Simulation summary

SrPd4F12 [Im-3] by r2SCAN meta-GGA → mean Bader basin volume (Sr) 15.3 Å³, mean Bader basin volume (Pd) 13.8 Å³, mean Bader basin volume (F) 14.2 Å³
hexagonal Ir3Co3Cr2 [P-6m2] by r2SCAN meta-GGA → mean Bader basin volume (Cr) 9.6 Å³, mean Bader basin volume (Co) 11.2 Å³, mean Bader basin volume (Ir) 16.6 Å³
rhombohedral Fe9HfSc2 [R-3m] by r2SCAN meta-GGA → mean Bader basin volume (Sc) 11.0 Å³, mean Bader basin volume (Hf) 15.1 Å³, mean Bader basin volume (Fe) 14.7 Å³
triclinic FeNi3Ac4O12 [P-1] by r²SCAN+U → mean Bader basin volume (Ni) 7.3 Å³, mean Bader basin volume (Fe) 6.7 Å³, mean Bader basin volume (Ac) 19.5 Å³, mean Bader basin volume (O) 11.3 Å³
cubic Al16Os7Sc6 [Fm-3m] by r2SCAN meta-GGA → mean Bader basin volume (Sc) 12.5 Å³, mean Bader basin volume (Os) 39.2 Å³, mean Bader basin volume (Al) 7.5 Å³
orthorhombic SrGe2O5 [Cmce] by r2SCAN meta-GGA → mean Bader basin volume (Sr) 16.0 Å³, mean Bader basin volume (Ge) 6.8 Å³, mean Bader basin volume (O) 12.4 Å³
CaMgHgF6 [P42nm] by r2SCAN meta-GGA → mean Bader basin volume (Ca) 11.9 Å³, mean Bader basin volume (Mg) 4.6 Å³, mean Bader basin volume (Hg) 18.5 Å³, mean Bader basin volume (F) 15.6 Å³
triclinic C8H9NO3 [P-1] by r²SCAN+rVV10 → mean Bader basin volume (C) 8.5 Å³, mean Bader basin volume (H) 5.6 Å³, mean Bader basin volume (O) 15.8 Å³, mean Bader basin volume (N) 13.3 Å³
monoclinic In2Mn2TlCl7 [C2/m] by r²SCAN+U+rVV10 → mean Bader basin volume (Tl) 30.4 Å³, mean Bader basin volume (Mn) 10.8 Å³, mean Bader basin volume (In) 32.6 Å³, mean Bader basin volume (Cl) 28.7 Å³
tetragonal ScTbGe [I4/mmm] by r2SCAN meta-GGA → mean Bader basin volume (Tb) 20.4 Å³, mean Bader basin volume (Sc) 14.6 Å³, mean Bader basin volume (Ge) 33.9 Å³
monoclinic WSnFeO6 [C2/c] by r²SCAN+U → mean Bader basin volume (Fe) 9.0 Å³, mean Bader basin volume (Sn) 9.9 Å³, mean Bader basin volume (W) 8.5 Å³, mean Bader basin volume (O) 12.3 Å³
tetragonal RuNiScY [P4mm] by r2SCAN meta-GGA → mean Bader basin volume (Y) 14.8 Å³, mean Bader basin volume (Sc) 10.6 Å³, mean Bader basin volume (Ni) 21.0 Å³, mean Bader basin volume (Ru) 24.1 Å³